anticotunnite Na2S; DFT (PBEsol); m_e*: 0.25 m₀
Y2Ni12As7 in P-6, +1% biaxial strain in the (0001) plane; DFT (PBE); average volume per atom: 14.1 Å3/atom